DFT results

| Crystal | Symmetry | Case | Functional | Result |
|---|---|---|---|---|
| Ba2 Ca4 O8 Ti1 | I4/mmm | with the lattice vectors of Ba2Sr4TiO8 | r2SCAN | mean distance to the nearest neighbour 2.329 Å; mean distance from the Ca site to its 6 nearest neighbours 2.599 Å |
| Al4 Au1 Ga2 La1 | P4/mmm | - | PBEsol | volume 19.1 Å³ per atom |
| Te2 Ti1 | P6_3mc | - | LDA | density of states within about 0.2 eV of the Fermi level 0.523 states/eV per atom |
| Ca1 In2 Ir2 | I4/mmm | - | WC | density of states within about 0.2 eV of the Fermi level 0.454 states/eV per atom |